crystal, space group, case, method, remark, result
LaPdSn, Pnma, "Zr substituting for La, 1 in 8", DFT (PBEsol), -, density of states within about 0.4 eV of the Fermi level 0.679 states/eV per atom
ZrCoNiSn, F-43m, "Ir substituting for Co, 1 in 8", r2SCAN+rVV10, "doubtful: a missing or small moment may come from starting with too little spin, or none", density of states within about 0.4 eV of the Fermi level 0.866 states/eV per atom
InPd6Sb, P-6m2, -, LAK, -, density of states within about 0.4 eV of the Fermi level 0.382 states/eV per atom
Al4Ni3Rh, P4/mmm, "cobalt dopant on a nickel site (CoNi) (site 1 of 2), 1/12 substitution", DFT (PBEsol), -, density of states within about 0.4 eV of the Fermi level 0.486 states/eV per atom
CV2, P-3m1, -, r2SCAN+rVV10, -, density of states within about 0.4 eV of the Fermi level 0.523 states/eV per atom
SnPt7, Fm-3m, "zinc dopant on a tin site (ZnSn), 1/4 substitution", DFT (PBEsol), -, density of states within about 0.4 eV of the Fermi level 0.995 states/eV per atom
SnS, Amm2, -, r2SCAN+rVV10, -, density of states within about 0.4 eV of the Fermi level 0.049 states/eV per atom
In4AuPd7, Cm, pair in the far arrangement, DFT (r2SCAN), -, density of states within about 0.4 eV of the Fermi level 0.325 states/eV per atom
Ir3RuSi2, Pmc21, "gold dopant on an iridium site (AuIr) (next to 6 Ir, 2 Ru and 5 Si), 1/12 substitution", DFT (r2SCAN), -, density of states within about 0.4 eV of the Fermi level 0.465 states/eV per atom
B2 AlPd, Pm-3m, "iron dopant on a palladium site (FePd), 1/16 substitution", r2SCAN+rVV10, -, density of states within about 0.4 eV of the Fermi level 0.336 states/eV per atom; spin polarisation near the Fermi level -4.35 %; net spin moment of the cell 2.036 μB; largest spin moment on one atom 2.038 μB
AlB2-type ZrB2, P6/mmm, "Sb substituting for Zr, 1 in 8", DFT (LDA), -, density of states within about 0.4 eV of the Fermi level 0.165 states/eV per atom
CuPdCa2P2, P-6m2, -, mBEEF, -, density of states within about 0.4 eV of the Fermi level 0.293 states/eV per atom
Rh2MoZr3, P4/mmm, -, hybrid DFT (HSE06), -, density of states within about 0.4 eV of the Fermi level 0.484 states/eV per atom
Mo2Ti3Si3C8, P3m1, "aluminum dopant on a silicon site (AlSi) (site 1 of 3), 16.7% Al substitution", rev-vdW-DF2, -, density of states within about 0.4 eV of the Fermi level 0.349 states/eV per atom
Sn2CuCo, P-6m2, "neutral missing cobalt atom (VCo), 32 atoms per supercell", DFT (PBEsol), -, density of states within about 0.4 eV of the Fermi level 0.679 states/eV per atom
Ni3RuTi4Si4, Pm, "neutral ruthenium-on-titanium antisite (RuTi) (site 1 of 4), 24 atoms per supercell", r2SCAN+SOC, -, density of states within about 0.4 eV of the Fermi level 0.622 states/eV per atom
Al5W, P6322, -, LAK, -, density of states within about 0.4 eV of the Fermi level 0.173 states/eV per atom
Ni3Sn-type Rh3Mo, -, -, hybrid DFT (HSE06), -, density of states within about 0.4 eV of the Fermi level 0.612 states/eV per atom
Al6CuTi7, P2/m, "zirconium dopant on a titanium site (ZrTi) (site 2 of 4), 1/14 substitution", hybrid DFT (HSE06), -, density of states within about 0.4 eV of the Fermi level 0.626 states/eV per atom
Hf6NS, P-31c, "neutral N vacancy, 32-atom cell", DFT (PBEsol), -, density of states within about 0.4 eV of the Fermi level 0.541 states/eV per atom
Nb3TaHf3C7, Cm, -, DFT (LDA), -, density of states within about 0.4 eV of the Fermi level 0.286 states/eV per atom
Zn2Pd9Ta, P4/mmm, "neutral palladium-on-tantalum antisite (PdTa), 48 atoms per supercell", hybrid DFT (HSE06), -, density of states within about 0.4 eV of the Fermi level 0.594 states/eV per atom
Ru3Sc3BP2, P-62m, "copper dopant on a ruthenium site (CuRu), 11.1% Cu substitution", DFT (r2SCAN), -, density of states within about 0.4 eV of the Fermi level 0.329 states/eV per atom
Y8GeP3Te4, R-3m, "iodine dopant on a tellurium site (ITe) (site 1 of 2), 1/8 substitution", r2SCAN+rVV10, -, density of states within about 0.4 eV of the Fermi level 0.333 states/eV per atom